Relaxed structures from a DFT study of these cases:
- N on O's site with added F near the interface of amorphous HfO2 on amorphous In2O3
- N on O's site near the interface of amorphous HfO2 on amorphous In2O3

They can include metastable forms and reference structures, such as a clean host or a free molecule. Learned potentials proposed many of the starting structures, and made any amorphous part.

A periodic cell (Hf40In52NO157, charge +3), relaxed in r2SCAN:
250
Lattice="11 0 0 0 11 0 0 0 26.2338" pbc="T T T"
O 10.902 9.496 0.001
O 9.551 7.141 0.235
Hf 7.742 8.157 0.219
O 5.881 9.477 0.224
O 0.048 4.599 0.406
Hf 5.595 5.513 0.356
O 3.918 6.498 0.521
In 9.875 0.25 0.643
O 1.096 0.834 0.57
In 1.842 5.735 0.59
O 7.765 0.889 0.754
O 2.756 3.707 0.997
O 2.83 9.681 1.112
In 5.758 0.352 1.38
In 0.8 2.935 1.428
In 4.368 8.32 1.463
O 3.807 1.279 1.58
O 6.528 7.202 1.65
O 8.687 9.332 1.668
O 9.943 2.01 1.882
In 10.732 8.329 1.908
In 7.956 2.858 2.059
O 5.576 4.62 2.118
O 1.521 7.263 2.093
In 2.151 0.152 2.456
O 6.111 2.026 2.64
In 4.194 3.067 2.71
O 1.017 4.765 2.921
O 8.243 4.693 3.105
O 0.202 10.2 3.055
O 5.625 10.123 3.17
O 1.403 1.957 3.294
In 7.495 9.145 3.331
O 4.268 7.465 3.417
In 6.472 5.932 3.481
In 10.155 5.348 3.642
In 2.357 6.422 3.803
O 10.021 7.473 3.764
In 10.319 1.414 3.903
O 8.271 1.934 4.074
O 3.499 4.491 4.197
In 6.335 0.918 4.542
O 7.142 7.563 4.525
O 2.669 10.522 4.496
O 4.341 1.958 4.641
In 1.571 3.597 4.684
O 10.429 3.406 4.771
In 4.213 9.006 4.868
In 0.767 9.549 5.02
O 7.853 10.388 4.952
O 2.216 8.019 5.298
In 8.284 3.563 5.448
O 6.386 4.98 5.427
O 1.258 5.569 5.598
O 10.715 0.443 5.689
O 9.208 5.474 5.685
In 8.92 7.501 5.689
In 4.786 3.668 5.82
In 3.187 0.832 6.117
O 6.694 2.353 6.193
O 5.089 10.636 6.152
O 1.833 2.534 6.464
O 10.335 8.874 6.482
In 8.979 10.558 6.642
O 4.573 7.851 6.657
In 10.727 4.915 7.022
In 2.586 6.703 7.02
In 5.974 6.278 7.139
O 7.51 7.84 7.219
O 4.139 5.134 7.27
O 9.629 3.066 7.43
In 0.314 1.554 7.525
O 4.205 2.278 7.463
O 1.862 10.834 7.594
In 5.995 1.299 7.822
In 5.722 9.262 7.851
O 7.403 10.718 8.093
O 1.523 4.997 8.175
O 10.022 6.465 8.299
O 10.117 0.058 8.394
In 2.936 3.566 8.5
O 7.222 5.111 8.616
O 1.676 7.681 8.641
In 0.296 9.207 8.555
O 4.711 10.871 8.983
In 8.184 7.112 9.116
O 5.87 7.612 9.162
In 8.643 3.46 9.298
O 1.509 2.103 9.367
In 2.633 0.234 9.549
O 6.61 2.325 9.566
In 0.619 6.059 9.716
O 9.48 8.807 9.705
O 10.361 4.368 9.991
In 8.631 10.786 9.966
O 3.973 4.049 10.231
In 5.957 4.419 10.164
O 1.22 9.989 10.496
O 9.325 1.782 10.605
In 5.611 0.747 10.783
O 6.687 9.942 10.929
In 0.352 2.904 11.022
In 5.606 7.98 11.199
O 3.625 0.818 11.318
O 7.743 4.215 11.292
O 7.791 7.251 11.257
O 1.593 4.75 11.532
O 0.331 7.125 11.476
O 3.5 7.473 11.535
O 5.624 5.847 11.745
In 9.538 8.239 11.796
In 1.828 8.592 11.892
In 3.567 5.346 11.96
O 9.024 10.332 12.06
In 8.27 2.542 12.361
O 6.637 1.244 12.504
O 1.034 1.668 12.682
O 10.191 3.646 12.848
In 7.53 5.732 12.799
In 3.166 2.014 12.884
In 0.167 5.498 12.97
In 10.645 0.014 13.129
O 4.363 3.624 13.143
O 5.536 8.873 13.226
In 7.139 10.286 13.158
O 10.942 8.96 13.314
O 9.36 6.652 13.427
O 9.247 1.554 13.97
N 2.631 8.711 14.079
O 7.215 3.717 14.202
O 3.852 5.961 14.174
O 1.391 4.118 14.317
Hf 0.074 2.65 14.53
O 3.835 1.02 14.573
O 6.385 6.299 14.567
O 8.427 9.099 14.65
Hf 4.724 7.835 14.733
Hf 5.262 4.323 14.822
O 0.73 6.633 14.797
O 0.457 0.537 14.989
Hf 10.138 7.921 14.986
O 1.817 8.909 14.964
O 6.947 0.361 15.116
Hf 7.954 2.275 15.544
Hf 2.311 5.53 15.548
O 9.72 3.579 15.706
In 2.313 0.322 15.788
O 3.533 3.882 15.962
O 6.032 8.423 16.078
Hf 5.125 0.607 16.169
O 5.906 2.594 16.211
O 9.111 6.435 16.196
O 3.837 9.858 16.218
O 3.334 7.185 16.332
Hf 8.145 10.075 16.44
O 9.161 0.855 16.543
Hf 7.113 6.85 16.543
O 1.021 2.282 16.563
O 5.708 5.317 16.726
O 10.114 9.211 16.662
Hf 9.376 4.721 17.324
O 1.67 5.04 17.382
Hf 2.487 8.601 17.415
Hf 10.947 0.844 17.53
O 3.586 1.181 17.488
O 8.029 3.213 17.457
O 6.399 10.8 17.501
O 1.435 10.414 17.595
Hf 2.591 3.17 17.695
O 7.914 8.402 17.73
Hf 6.258 3.971 18.035
O 0.798 7.582 18.038
O 7.659 5.619 18.273
O 4.435 3.349 18.568
O 8.667 10.397 18.749
O 10.616 4.511 18.807
Hf 10.04 8.621 18.775
O 1.5 1.661 19.008
O 10.037 1.734 19.052
Hf 6.697 9.692 19.118
O 3.203 9.143 19.187
Hf 1.252 5.881 19.344
O 5.894 7.883 19.338
Hf 3.005 0.242 19.471
O 3.183 6.384 19.485
O 2.184 3.945 19.638
O 9.076 7.283 19.867
O 5.055 10.744 19.896
O 6.134 4.492 20.081
O 10.661 9.967 20.143
Hf 0.277 3.005 20.199
Hf 7.18 6.43 20.245
Hf 8.991 0.631 20.449
Hf 4.091 7.713 20.513
O 7.27 1.821 20.59
Hf 4.161 3.678 20.556
O 0.511 7.465 20.564
O 3.721 1.707 20.78
O 7.314 10.257 21.005
O 0.345 4.949 21.177
O 8.489 5.143 21.239
O 2.004 10.772 21.216
O 9.639 2.504 21.381
O 5.511 6.7 21.49
Hf 5.712 0.779 21.575
Hf 0.903 9.115 21.715
Hf 7.508 3.508 21.846
Hf 9.938 6.555 21.833
O 1.16 2.503 22.003
O 3.254 4.746 21.968
O 7.844 7.586 21.987
O 2.808 8.084 22.004
O 5.427 2.847 22.142
O 9.409 0.124 22.356
O 10.058 8.547 22.596
O 4.298 10.947 22.72
Hf 2.522 1.088 22.866
Hf 8.104 9.572 22.886
Hf 1.365 4.473 23.037
O 6.494 4.818 23.148
O 0.7 6.498 23.172
Hf 10.274 1.806 23.327
Hf 6.534 6.829 23.408
O 6.833 0.336 23.451
O 8.245 2.793 23.522
Hf 4.482 4.432 23.632
O 6.2 8.861 23.586
O 0.857 0.626 23.84
O 3.047 2.851 23.821
O 1.196 9.067 23.803
O 9.259 6.296 23.869
O 10.794 3.687 24.005
O 4.607 6.469 23.952
Hf 2.664 7.341 24.004
O 2.552 5.259 24.496
Hf 5.069 10.309 24.535
Hf 10.517 7.896 24.677
O 8.614 9.01 24.78
O 3.184 0.45 24.871
O 3.565 8.94 24.887
O 9.385 1.111 25.02
Hf 7.477 1.812 25.134
In 9.448 4.811 25.365
O 6.93 6.558 25.421
O 5.04 3.909 25.508
O 5.54 1.139 25.559
O 1.32 7.39 25.591
Hf 1.82 10.105 25.576
In 3.595 2.265 25.889
O 7.9 3.61 26.197

A periodic cell (Hf40In52NO157, charge +3), relaxed in r2SCAN:
250
Lattice="11 0 0 0 11 0 0 0 26.2338" pbc="T T T"
Hf 5.261 5.447 0.139
O 10.97 4.461 0.177
Hf 7.728 8.179 0.266
O 5.793 9.481 0.262
O 9.496 7.186 0.354
O 1.06 0.803 0.524
In 9.76 0.189 0.609
O 3.688 6.515 0.65
O 7.658 0.881 0.712
In 1.599 5.659 0.82
O 2.692 3.659 0.978
O 2.676 9.606 1.167
In 0.671 2.83 1.307
In 5.705 0.383 1.391
In 4.325 8.36 1.424
O 3.748 1.251 1.576
O 8.666 9.503 1.635
O 9.853 1.915 1.858
In 7.916 2.877 1.94
In 10.626 8.454 1.941
O 5.53 4.792 1.991
O 6.613 7.617 1.967
In 2.099 0.167 2.449
O 1.154 7.12 2.371
O 6.044 2.149 2.565
In 4.159 3.167 2.588
O 0.731 4.541 2.658
O 8.245 4.737 3.083
O 0.215 10.185 3.151
O 1.253 1.911 3.298
O 5.668 10.286 3.282
In 6.534 6.054 3.352
In 7.484 9.126 3.359
O 4.184 7.711 3.453
In 10.18 5.561 3.59
O 9.514 7.625 3.626
In 10.206 1.424 3.935
In 2.42 6.624 3.936
O 8.201 2.004 3.967
O 3.348 4.651 4.066
In 6.342 1.028 4.534
O 4.245 2.155 4.538
In 1.456 3.656 4.482
O 2.704 10.653 4.535
O 6.871 7.647 4.828
O 10.297 3.459 4.905
In 4.336 9.256 4.9
O 8.026 10.466 4.86
O 0.85 5.718 5.123
In 0.867 9.729 5.115
In 8.125 3.765 5.161
O 6.286 5.111 5.237
O 2.331 8.143 5.481
In 4.678 3.871 5.682
O 9.044 5.664 5.669
In 8.932 7.718 5.656
O 10.703 0.529 5.763
O 6.594 2.585 6.022
In 3.234 1.092 6.078
O 5.123 10.907 6.125
O 1.822 2.804 6.387
O 10.546 8.892 6.537
In 10.698 4.916 6.744
In 6.022 6.677 6.672
In 8.942 10.598 6.7
O 4.716 8.32 6.92
O 4.138 5.489 7.017
In 2.823 7.101 7.215
O 7.848 8.656 7.224
O 4.193 2.628 7.44
In 0.344 1.697 7.509
O 1.962 0.117 7.577
O 9.979 3.229 7.734
O 1.45 5.434 7.942
In 5.886 9.852 7.942
O 7.483 0.443 8.015
In 6.11 1.992 7.982
In 2.86 3.945 8.374
O 9.545 5.941 8.423
O 10.079 0.121 8.467
In 0.501 9.588 8.483
O 6.488 6.634 8.727
O 7.046 3.611 8.801
O 1.858 7.972 8.808
In 8.329 7.641 9.027
O 4.918 0.479 9.094
O 1.574 2.427 9.306
In 9.019 4.011 9.435
In 2.803 0.692 9.546
In 0.387 6.391 9.504
O 10.234 8.294 9.677
O 7.056 9.465 9.733
In 6.033 4.983 9.942
In 8.508 0.234 9.979
O 4.003 4.64 9.987
O 1.345 10.367 10.295
O 4.295 9.116 10.408
O 9.463 2.117 10.574
O 10.665 4.763 10.615
In 2.35 8.642 10.846
In 0.448 2.851 11.092
In 6.022 8.143 11.071
In 5.26 0.019 11.22
O 8.047 7.38 11.219
O 7.717 4.413 11.291
O 1.097 7.035 11.435
O 3.563 1.124 11.474
O 7.13 0.935 11.606
O 5.566 6.217 11.704
In 10.011 8.176 11.778
O 9.25 10.181 11.765
O 2 4.144 11.986
In 3.778 5.178 12.06
In 8.302 2.661 12.357
O 0.952 1.548 12.732
In 7.789 5.918 12.732
O 5.921 9.531 12.669
In 0.358 5.37 12.799
O 10.231 3.586 13.004
N 2.646 9.224 13.016
In 2.975 2.309 13.114
O 4.638 3.558 13.104
In 10.702 10.934 13.074
O 9.695 6.708 13.288
O 3.424 8.295 13.293
In 7.662 10.467 13.268
O 0.262 8.963 13.354
O 9.146 1.269 13.83
O 7.183 3.184 14.117
O 3.996 5.893 14.255
O 1.611 3.687 14.466
O 6.811 5.808 14.521
O 3.648 0.952 14.596
Hf 0.082 2.491 14.627
O 8.789 9.135 14.631
O 0.867 6.274 14.673
Hf 5.464 4.138 14.837
In 2.232 10.389 14.897
O 6.911 0.258 15.103
O 0.451 0.405 15.091
Hf 4.527 7.793 15.122
Hf 10.561 7.903 15.081
Hf 7.953 2.055 15.642
Hf 2.414 5.283 15.569
O 9.62 3.412 15.668
O 6.326 8.207 15.69
O 1.363 8.628 15.704
O 3.959 9.598 15.834
O 3.664 3.699 15.966
Hf 4.956 0.539 16.145
O 9.321 6.312 16.218
O 5.939 2.464 16.272
Hf 7.317 6.632 16.442
Hf 8.106 9.891 16.442
O 3.409 6.998 16.548
O 9.147 0.649 16.55
O 0.851 2.268 16.657
O 5.788 5.243 16.686
O 10.088 9.182 16.863
Hf 9.428 4.536 17.328
Hf 0.077 0.583 17.412
O 1.722 4.883 17.391
O 6.221 10.475 17.376
O 8.037 3.057 17.529
Hf 2.169 8.306 17.538
O 3.659 0.988 17.578
Hf 2.575 2.931 17.664
O 7.837 8.191 17.717
O 1.563 10.237 17.829
Hf 6.266 3.872 18.038
O 0.593 7.295 18.188
O 7.72 5.47 18.25
O 4.426 3.268 18.548
O 10.616 4.279 18.83
Hf 9.863 8.473 18.819
O 8.461 10.215 18.767
O 10.082 1.382 19.017
O 1.511 1.478 18.964
Hf 6.54 9.523 19.097
O 3.174 8.881 19.249
O 5.827 7.693 19.429
Hf 2.937 10.986 19.395
Hf 1.2 5.642 19.451
O 2.142 3.713 19.628
O 3.122 6.157 19.585
O 9.033 7.072 19.933
O 4.982 10.61 19.854
Hf 0.247 2.736 20.14
O 6.123 4.366 20.087
O 10.497 9.73 20.225
Hf 7.126 6.282 20.292
Hf 8.911 0.445 20.401
Hf 4.095 3.49 20.517
O 7.189 1.656 20.556
Hf 4.021 7.494 20.612
O 0.518 7.242 20.728
O 3.659 1.531 20.79
O 7.179 10.083 21.02
O 0.308 4.748 21.198
O 1.932 10.561 21.205
O 9.57 2.314 21.307
O 8.439 4.988 21.308
Hf 5.628 0.621 21.532
O 5.478 6.52 21.633
Hf 7.454 3.337 21.811
Hf 0.837 8.936 21.775
O 3.205 4.58 21.93
Hf 9.876 6.398 21.886
O 1.088 2.282 21.971
O 7.791 7.449 22.013
O 5.377 2.709 22.132
O 2.769 7.85 22.144
O 9.307 10.957 22.331
O 9.998 8.386 22.669
O 4.245 10.744 22.692
Hf 2.474 0.904 22.803
Hf 8.022 9.419 22.878
Hf 1.312 4.291 23.026
O 6.484 4.638 23.224
Hf 10.222 1.589 23.254
O 0.478 6.248 23.333
O 6.759 0.183 23.454
O 8.219 2.643 23.478
Hf 6.617 6.637 23.523
Hf 4.436 4.268 23.56
O 6.169 8.671 23.682
O 0.805 0.395 23.789
O 2.956 2.696 23.777
O 10.725 3.464 23.914
O 8.975 6.196 23.938
O 1.149 8.84 23.873
Hf 2.625 7.176 24.145
O 4.67 6.244 24.223
O 2.544 5.114 24.411
Hf 5.021 10.185 24.528
O 3.129 0.31 24.828
Hf 10.441 7.748 24.751
O 8.575 8.939 24.803
O 9.312 0.966 24.972
O 3.524 8.8 24.988
Hf 7.382 1.664 25.062
In 9.354 4.533 25.166
O 5.444 1.033 25.514
O 4.915 3.722 25.467
Hf 1.757 10.008 25.559
O 6.805 6.537 25.666
O 1.237 7.224 25.695
In 3.459 2.137 25.851
O 7.825 3.473 26.1
O 10.867 9.452 26.228

A periodic cell (Hf40In52NO157, charge +3, net moment 2 μB), relaxed in r2SCAN:
250
Lattice="11 0 0 0 11 0 0 0 26.2338" pbc="T T T"
Hf 5.264 5.436 0.135
O 10.968 4.447 0.185
O 9.493 7.173 0.337
Hf 7.729 8.173 0.26
O 5.788 9.471 0.259
O 1.056 0.784 0.531
In 9.756 0.181 0.597
O 3.689 6.5 0.647
O 7.657 0.872 0.705
In 1.601 5.647 0.805
O 2.694 3.643 0.973
O 2.669 9.588 1.168
In 0.674 2.813 1.314
In 5.708 0.37 1.393
In 4.323 8.347 1.418
O 3.748 1.234 1.576
O 8.674 9.49 1.632
O 9.857 1.894 1.861
In 7.924 2.859 1.938
In 10.633 8.443 1.939
O 5.537 4.778 1.983
O 6.626 7.601 1.963
O 1.152 7.095 2.367
In 2.103 0.145 2.459
O 6.05 2.136 2.564
In 4.164 3.148 2.586
O 0.746 4.517 2.663
O 8.264 4.716 3.078
O 0.226 10.158 3.174
O 1.254 1.884 3.307
In 6.554 6.035 3.343
O 5.684 10.269 3.283
O 4.188 7.694 3.443
In 7.496 9.107 3.36
In 10.197 5.54 3.589
O 9.523 7.601 3.62
In 10.21 1.386 3.941
In 2.43 6.597 3.928
O 8.208 1.977 3.963
O 3.353 4.621 4.061
In 6.355 1.003 4.537
O 4.253 2.124 4.534
In 1.461 3.627 4.491
O 2.718 10.624 4.545
O 6.883 7.627 4.829
O 10.305 3.426 4.916
In 4.355 9.223 4.905
O 8.06 10.436 4.86
O 0.86 5.692 5.123
In 0.888 9.7 5.139
In 8.141 3.742 5.157
O 6.306 5.082 5.217
O 2.354 8.109 5.482
In 8.955 7.697 5.649
In 4.699 3.842 5.667
O 9.055 5.643 5.679
O 10.712 0.502 5.78
O 6.608 2.563 6.019
In 3.252 1.058 6.084
O 5.143 10.872 6.123
O 1.829 2.768 6.397
O 10.581 8.854 6.569
In 6.045 6.638 6.668
In 8.967 10.556 6.71
In 10.711 4.908 6.758
O 4.742 8.29 6.929
O 4.162 5.462 6.987
In 2.848 7.065 7.213
O 7.903 8.626 7.231
O 4.209 2.588 7.416
In 0.344 1.663 7.52
O 1.973 0.071 7.597
O 10.004 3.221 7.762
O 1.474 5.405 7.94
O 7.505 0.431 7.996
In 6.128 1.984 7.984
In 5.904 9.826 7.952
In 2.853 3.881 8.336
O 9.62 5.931 8.446
O 10.102 0.058 8.502
In 0.524 9.536 8.537
O 6.54 6.589 8.707
O 7.044 3.616 8.792
O 1.89 7.939 8.816
In 8.383 7.595 9.023
O 4.951 0.467 9.083
O 1.558 2.373 9.291
In 9.015 4.04 9.436
In 2.822 0.657 9.544
In 0.517 6.333 9.581
O 7.124 9.419 9.708
O 10.343 8.169 9.826
O 3.969 4.607 9.93
In 5.99 4.967 9.944
In 8.486 0.254 9.957
O 4.34 9.156 10.36
O 1.413 10.285 10.357
O 9.457 2.137 10.54
O 10.669 4.81 10.694
In 2.451 8.572 10.858
In 0.427 2.815 11.073
In 6.024 8.146 11.066
In 5.256 0.041 11.231
O 7.987 7.317 11.208
O 7.696 4.4 11.264
O 3.594 1.192 11.424
O 1.815 6.684 11.436
O 7.118 0.979 11.563
O 5.477 6.232 11.653
O 9.222 10.238 11.745
In 9.787 8.211 11.841
In 3.58 5.31 11.929
O 1.968 3.982 11.973
In 8.284 2.654 12.337
O 5.981 9.572 12.622
O 0.946 1.526 12.739
In 7.77 5.85 12.732
In 0.371 5.29 12.847
O 10.183 3.546 12.994
N 2.958 9.528 13.027
In 10.749 10.889 13.033
In 2.983 2.344 13.065
O 4.564 3.7 13.052
O 9.692 6.637 13.246
O 3.464 8.423 13.338
O 0.174 8.883 13.267
In 7.67 10.541 13.274
O 9.12 1.252 13.813
O 7.14 3.212 14.081
O 3.972 5.946 14.294
O 1.516 3.752 14.468
O 6.795 5.836 14.507
O 3.625 1.013 14.612
Hf 0.047 2.47 14.608
O 8.753 9.128 14.63
O 0.839 6.298 14.671
Hf 5.403 4.196 14.784
Hf 10.56 7.918 15.041
In 2.223 10.491 15.049
O 6.882 0.292 15.103
O 0.387 0.376 15.068
Hf 4.482 7.823 15.13
Hf 7.918 2.1 15.623
Hf 2.393 5.313 15.57
O 1.36 8.658 15.641
O 9.601 3.425 15.655
O 6.281 8.227 15.694
O 3.619 3.716 15.936
O 3.948 9.643 15.891
Hf 4.958 0.58 16.157
O 9.304 6.338 16.198
O 5.909 2.506 16.256
Hf 7.295 6.662 16.419
Hf 8.096 9.923 16.433
O 9.111 0.692 16.54
O 0.843 2.233 16.626
O 3.363 7.031 16.571
O 5.75 5.29 16.66
O 10.098 9.255 16.868
Hf 9.407 4.563 17.309
Hf 0.025 0.582 17.419
O 1.697 4.892 17.392
O 6.223 10.516 17.382
O 8.005 3.098 17.506
Hf 2.132 8.337 17.519
O 3.66 1.029 17.592
Hf 2.544 2.943 17.651
O 7.835 8.222 17.694
O 1.598 10.297 17.728
Hf 6.229 3.917 18.004
O 7.694 5.505 18.228
O 0.566 7.312 18.166
O 4.39 3.324 18.523
O 10.59 4.293 18.816
Hf 9.842 8.488 18.803
O 8.451 10.234 18.768
O 10.045 1.411 19.012
O 1.474 1.481 18.962
Hf 6.53 9.536 19.089
O 3.104 8.893 19.247
Hf 2.918 0.005 19.383
Hf 1.185 5.651 19.437
O 5.808 7.705 19.405
O 2.115 3.716 19.621
O 3.111 6.151 19.595
O 9.009 7.091 19.925
O 4.954 10.592 19.854
Hf 0.222 2.752 20.135
O 6.106 4.38 20.068
O 10.513 9.745 20.188
Hf 7.107 6.293 20.28
Hf 8.886 0.464 20.398
Hf 4.078 3.509 20.499
O 7.169 1.663 20.551
Hf 4.005 7.51 20.594
O 0.503 7.247 20.713
O 3.655 1.543 20.761
O 7.162 10.091 21.014
O 0.29 4.756 21.188
O 1.921 10.577 21.203
O 9.548 2.329 21.306
O 8.421 4.999 21.292
Hf 5.606 0.628 21.521
O 5.461 6.541 21.619
Hf 7.437 3.348 21.802
Hf 0.832 8.941 21.759
O 3.187 4.581 21.925
Hf 9.861 6.406 21.873
O 1.069 2.29 21.966
O 7.778 7.457 22.008
O 5.359 2.72 22.119
O 2.758 7.861 22.131
O 9.3 10.961 22.317
O 9.99 8.395 22.652
O 4.231 10.759 22.691
Hf 2.452 0.911 22.803
Hf 8.011 9.426 22.872
Hf 1.296 4.297 23.018
Hf 10.206 1.6 23.248
O 6.468 4.647 23.208
O 0.471 6.257 23.32
O 6.746 0.187 23.448
O 8.196 2.643 23.469
Hf 6.601 6.643 23.514
Hf 4.42 4.267 23.551
O 6.158 8.677 23.676
O 0.789 0.408 23.791
O 2.945 2.697 23.775
O 10.706 3.475 23.909
O 8.969 6.199 23.927
O 1.142 8.847 23.863
Hf 2.616 7.178 24.131
O 4.656 6.245 24.211
O 2.529 5.115 24.407
Hf 5.012 10.187 24.522
Hf 10.436 7.752 24.737
O 3.117 0.308 24.828
O 8.569 8.94 24.795
O 9.3 0.968 24.964
O 3.518 8.797 24.982
Hf 7.372 1.667 25.058
In 9.351 4.55 25.177
O 5.438 1.028 25.516
O 4.915 3.716 25.455
Hf 1.753 10.001 25.561
O 6.797 6.537 25.655
O 1.233 7.222 25.686
In 3.46 2.13 25.849
O 7.824 3.472 26.1
O 10.861 9.442 26.224

A periodic cell (Hf40In52NO157, charge +3, net moment 2 μB), relaxed in r2SCAN:
250
Lattice="11 0 0 0 11 0 0 0 26.2338" pbc="T T T"
Hf 5.262 5.427 0.129
O 10.962 4.444 0.202
O 9.488 7.163 0.321
Hf 7.728 8.169 0.257
O 5.779 9.475 0.273
O 1.054 0.779 0.546
In 9.755 0.182 0.605
O 3.688 6.493 0.646
O 7.654 0.875 0.722
In 1.603 5.643 0.794
O 2.699 3.641 0.976
O 2.665 9.587 1.173
In 0.678 2.808 1.328
In 5.709 0.37 1.415
In 4.316 8.341 1.41
O 3.75 1.234 1.595
O 8.686 9.486 1.627
O 9.864 1.886 1.876
In 7.935 2.857 1.948
In 10.646 8.439 1.934
O 5.545 4.781 1.977
O 6.647 7.606 1.966
O 1.163 7.087 2.362
In 2.112 0.142 2.473
O 6.061 2.141 2.578
In 4.176 3.146 2.597
O 0.77 4.511 2.673
O 8.285 4.715 3.075
O 0.245 10.146 3.184
O 1.259 1.875 3.317
In 6.577 6.033 3.332
O 5.711 10.276 3.31
O 4.2 7.702 3.438
In 7.521 9.111 3.362
In 10.219 5.536 3.59
O 9.544 7.597 3.613
In 2.451 6.585 3.917
In 10.219 1.37 3.961
O 8.223 1.98 3.974
O 3.373 4.611 4.068
O 4.273 2.112 4.549
In 1.48 3.614 4.502
In 6.38 1.005 4.553
O 2.737 10.625 4.58
O 6.902 7.628 4.824
O 8.139 10.435 4.85
O 10.324 3.42 4.923
In 4.381 9.223 4.915
O 0.889 5.685 5.124
In 0.908 9.679 5.14
In 8.163 3.748 5.161
O 6.324 5.079 5.203
O 2.377 8.097 5.474
In 8.98 7.708 5.641
In 4.731 3.828 5.674
O 9.082 5.651 5.665
O 10.767 0.5 5.805
O 6.637 2.564 6.027
In 3.292 1.047 6.12
O 5.184 10.87 6.146
O 1.869 2.749 6.404
In 6.061 6.641 6.646
O 10.615 8.847 6.585
In 9.02 10.558 6.724
In 10.738 4.922 6.757
O 4.766 8.298 6.934
O 4.186 5.455 6.986
In 2.876 7.065 7.204
O 7.928 8.655 7.21
O 4.249 2.579 7.431
In 0.392 1.665 7.546
O 2.037 0.052 7.708
O 10.067 3.237 7.774
O 1.509 5.423 7.945
O 7.575 0.449 8.006
In 6.181 1.994 8.006
In 5.958 9.838 7.975
In 2.895 3.891 8.331
O 9.649 5.947 8.417
O 10.185 0.056 8.531
In 0.582 9.531 8.579
O 7.052 3.692 8.723
O 6.562 6.618 8.669
O 1.964 7.97 8.825
In 8.411 7.604 8.987
O 5.034 0.491 9.131
O 1.624 2.37 9.29
In 9.009 4.067 9.408
In 2.904 0.669 9.611
In 0.545 6.351 9.579
O 7.216 9.421 9.712
O 10.369 8.175 9.805
O 3.993 4.598 9.938
In 5.996 5.018 9.918
In 8.567 0.257 9.978
O 4.433 9.229 10.395
O 9.469 2.187 10.477
O 1.49 10.207 10.541
O 10.643 4.858 10.689
In 2.633 8.451 10.859
In 0.438 2.885 11.002
In 6.104 8.2 11.117
O 7.664 4.399 11.239
O 7.993 7.251 11.158
In 5.353 0.101 11.317
O 1.863 6.644 11.38
O 3.655 1.197 11.48
O 7.224 0.99 11.557
O 5.468 6.283 11.629
O 9.443 10.277 11.747
In 9.729 8.168 11.814
In 3.6 5.301 11.948
O 1.959 4.032 11.992
In 8.3 2.683 12.313
O 0.993 1.577 12.538
In 0.471 10.604 12.482
O 6.184 9.634 12.644
In 7.715 5.812 12.744
In 0.326 5.247 12.845
O 10.188 3.499 12.955
In 2.952 2.364 13.121
O 4.572 3.681 13.056
O 0.245 8.642 13.136
O 9.63 6.58 13.235
O 2.892 9.844 13.153
N 3.361 8.702 13.272
In 7.931 10.585 13.312
O 9.021 1.376 13.875
O 7.171 3.353 14.095
O 3.881 5.947 14.235
O 0.37 0.183 14.548
Hf 10.971 2.242 14.487
O 1.475 3.598 14.482
O 6.703 5.919 14.49
O 0.802 6.234 14.645
O 3.622 1.039 14.677
O 8.789 9.087 14.723
Hf 5.39 4.221 14.784
Hf 10.588 7.888 14.941
O 6.914 0.295 15.123
Hf 4.372 7.844 15.092
Hf 2.328 5.215 15.52
In 2.111 10.72 15.471
Hf 7.921 2.144 15.59
O 9.722 3.358 15.703
O 6.15 8.22 15.737
O 1.294 8.662 15.66
O 3.609 3.694 15.936
O 3.871 9.638 15.945
Hf 4.989 0.566 16.13
O 5.897 2.511 16.23
O 9.269 6.349 16.162
Hf 7.252 6.703 16.408
O 9.149 0.751 16.534
O 0.974 1.782 16.478
O 3.28 6.966 16.526
Hf 8.127 9.981 16.475
O 5.718 5.301 16.65
O 10.147 9.461 17.042
Hf 9.417 4.58 17.255
O 1.582 4.765 17.328
O 6.239 10.527 17.405
O 7.986 3.155 17.464
Hf 2.114 8.284 17.494
Hf 10.905 0.472 17.617
O 3.661 0.997 17.593
Hf 2.519 2.866 17.604
O 7.871 8.257 17.677
O 1.644 10.286 17.7
Hf 6.2 3.931 17.981
O 0.526 7.265 18.127
O 7.649 5.539 18.221
O 4.346 3.311 18.491
O 10.534 4.291 18.824
Hf 9.866 8.475 18.843
O 8.427 10.267 18.829
O 1.404 1.443 18.994
O 9.955 1.481 19.067
Hf 6.521 9.537 19.099
O 3.05 8.872 19.256
Hf 1.141 5.623 19.405
O 5.781 7.704 19.385
Hf 2.906 10.982 19.382
O 3.069 6.138 19.536
O 2.079 3.691 19.591
O 8.955 7.109 19.946
O 4.928 10.569 19.866
O 6.062 4.377 20.05
O 10.575 9.794 20.136
Hf 0.186 2.77 20.16
Hf 7.075 6.285 20.255
Hf 8.813 0.507 20.448
Hf 4.041 3.506 20.47
O 7.126 1.687 20.569
Hf 3.972 7.482 20.561
O 3.641 1.539 20.745
O 0.446 7.261 20.658
O 7.123 10.114 21.042
O 0.272 4.766 21.181
O 1.925 10.575 21.226
O 8.382 5.012 21.299
O 9.511 2.36 21.351
Hf 5.564 0.634 21.527
O 5.434 6.538 21.606
Hf 0.837 8.934 21.744
Hf 7.403 3.365 21.828
O 3.156 4.584 21.906
Hf 9.824 6.421 21.867
O 1.043 2.297 21.981
O 7.746 7.478 22.018
O 5.32 2.735 22.121
O 2.729 7.843 22.104
O 9.287 10.967 22.331
O 9.979 8.409 22.631
O 4.211 10.771 22.711
Hf 2.426 0.916 22.819
Hf 7.988 9.434 22.886
Hf 1.274 4.31 23.015
O 6.444 4.654 23.219
Hf 10.184 1.619 23.272
O 0.463 6.28 23.296
O 6.727 0.197 23.472
O 8.166 2.652 23.49
Hf 4.393 4.27 23.535
Hf 6.57 6.654 23.503
O 6.145 8.686 23.701
O 0.771 0.427 23.819
O 2.925 2.705 23.778
O 10.683 3.499 23.916
O 8.965 6.211 23.923
O 1.136 8.862 23.853
Hf 2.605 7.185 24.121
O 4.629 6.255 24.197
O 2.507 5.122 24.402
Hf 5.002 10.201 24.539
Hf 10.43 7.763 24.723
O 3.106 0.318 24.842
O 8.572 8.953 24.798
O 9.285 0.981 24.982
O 3.505 8.802 24.982
Hf 7.356 1.677 25.078
In 9.34 4.579 25.201
O 4.905 3.717 25.438
O 5.426 1.034 25.543
O 6.782 6.542 25.647
Hf 1.745 10.006 25.567
O 1.224 7.222 25.675
In 3.458 2.135 25.858
O 7.816 3.486 26.116
O 10.858 9.439 26.224
